Simulation summary

1. amorphous form of InGaZnO4, In atom (bonded to 6 O at 2.08 to 2.45 Å), defect-free, quenched sample 7: r²SCAN with semicore states (remark: such values missed their lab check, which had only other elements; a learned potential made the glass) ¹¹⁵In NQCC (C_Q) 341 MHz
2. amorphous SiO2 with 4.1 OH per nm², N atom (bonded to 2 C and Zr, and to Si of the surface) of intact adsorbed Zr(NMe2)4, coverage 0.69 per nm²: PBEsol ΔSCF on r²SCAN+rVV10 geometries (remark: its lab check passed, but had no case like this; one small patch, and a learned potential made the glass; the surface is metastable, as it has a lower form; at best metastable, as a reacted form is lower) N 1s binding energy (referenced to the vacuum level of the adsorbate-free surface, calibrated to one measured line) 403.86 eV